At the DFT (PBEsol) level, CdZn3S3Se (space group R3m) (+3% biaxial strain in the (0001) plane) (remark: doubtful) shows an ε(0) of 10.4.